Calculated properties

Compound & Case & Method & Remark & Result \\
\hline
elementary step Ru(C2H4)Cl3* + * → RuCl3* + C2H4* on Ru(0001) & - & RPBE//rev-vdW-DF2 & further bonds break past the saddle & activation barrier from the adsorbed reactant 0.58 eV \\
the reaction HiPr-amd* → iPr-amd* + H* on Cu(111) & HiPr-amd: N,N'-diisopropylacetamidine, iPr-amd: N,N'-diisopropylacetamidinate & optB88-vdW//rev-vdW-DF2 & the same calculation in rev-vdW-DF2 missed its lab check & activation barrier from the adsorbed reactant 1.03 eV; energy of the transition state relative to the gas-phase reactant -0.22 eV \\
reaction AlH(Cp)* → AlH* + (Cp)* on Al/Co-terminated CoAl(110) & - & r2SCAN+rVV10//rev-vdW-DF2 & the same calculation in rev-vdW-DF2 missed its lab check; the slab's lower magnetic state isn't used & activation barrier from the adsorbed reactant 0.89 eV \\
elementary step SiClCH2CHCH2* → CH2CHCH2* + SiCl* on NiSi(111) with mixed Ni/Si termination & - & RPBE//rev-vdW-DF2 & the surface itself rearranges & activation barrier from the adsorbed reactant 0.95 eV \\
cyclo[C(CH$_{2}$CH$_{3}$)(SiI$_{2}$)CHCHCHCH](ad) → C2H5C5H4(ad) + SiI$_{2}$(ad) step on the Si termination of IrSi(011) (unit cell with b < a < c) & - & r2SCAN+rVV10//rev-vdW-DF2 & the same calculation in rev-vdW-DF2 missed its lab check; a lower path, on which other bonds change too, may exist & activation barrier from the adsorbed reactant 1.15 eV \\
reaction Ti(N(CH3)2)Cl* → TiCl* + N(CH3)2* on Si-terminated C49-TiSi2(021) (axes a < c < b) & - & r2SCAN+rVV10//rev-vdW-DF2 & the same calculation in rev-vdW-DF2 missed its lab check & activation barrier from the adsorbed reactant 0.31 eV \\
CH$_{3}$NH$_{2}$* dissociation into CH$_{3}$* and NH$_{2}$* on the Hf/N-terminated HfN(100) surface & - & RPBE//rev-vdW-DF2 & the program warned about an electronic state & activation barrier from the adsorbed reactant 1.50 eV; energy of the transition state relative to the gas-phase reactant 0.95 eV \\
elementary step CH$_{3}$C(CH)CH$_{3}$* + * → CH$_{3}$C(C)CH$_{3}$* + H* on W(110) & - & RPBE//rev-vdW-DF2 & - & activation barrier from the adsorbed reactant 0.31 eV \\
elementary step C$_{2}$H$_{6}$* → 2CH$_{3}$* on RhAl(110) (Al/Rh-terminated) & - & optB88-vdW//rev-vdW-DF2 & the same calculation in rev-vdW-DF2 missed its lab check & activation barrier from the adsorbed reactant 2.51 eV; energy of the transition state relative to the gas-phase reactant 2.22 eV \\
SiF$_{3}$CH$_{3}$* → CH$_{3}$* + SiF$_{3}$* on the Si-terminated (10$\bar{1}$1) surface of hexagonal MoSi$_{2}$ & - & rev-vdW-DF2 & this method missed its lab check & activation barrier from the adsorbed reactant 1.93 eV; energy of the transition state relative to the gas-phase reactant 1.62 eV \\
surface reaction H$_{2}$(ad) → 2 H(ad) on Mo(110) with coadsorbed C$_{6}$H$_{6}$ (2.3 nm⁻²) & in-plane cell area 1.75 nm² & r2SCAN+rVV10//rev-vdW-DF2 & the same calculation in rev-vdW-DF2 missed its lab check on clean surfaces' barriers & activation barrier from the adsorbed reactant 0.03 eV; reverse activation barrier from the separately adsorbed products 1.05 eV; energy of the transition state relative to the gas-phase reactant -0.50 eV \\
the reaction SiBr2N(CH3)2* → SiBrN(CH3)2* + Br* on Si-terminated NbSi2(10-12) & - & optB88-vdW//rev-vdW-DF2 & the same calculation in rev-vdW-DF2 missed its lab check & activation barrier from the adsorbed reactant 0.36 eV \\